At the r²SCAN level, an O atom (of a hydroxyl; neighbours Ga at 1.91 Å (which has 4 O), In at 2.24 Å (5 O), Zn at 2.33 Å (5 O); H at 0.973 Å; 0.97 Å from the defect) at interstitial H (charge -1; as a hydroxyl; nearest metals Ga at 2.5 Å, Zn at 2.6 Å, Ga at 2.6 Å, In at 2.8 Å and Ga at 3.0 Å) in amorphous InGaZnO4 (cooled at 270 K/ps) (remark: such values missed their lab check; a learned potential made the glass; metals trap two of the electrons, and in HSE06 such forms are almost never as stable as charge +1; includes a lasting rearrangement of the glass) shows a quadrupole coupling C_Q of ¹⁷O of -6.16 MHz and a field-gradient asymmetry η of 0.31.